Simulation summary

formula; space group; functional; volume [Å3/atom]
ZnThN2; R-3m; r2SCAN+rVV10; 14.6
orthorhombic ScB₂C; Pbam, orthorhombic; DFT-r2SCAN; 9.3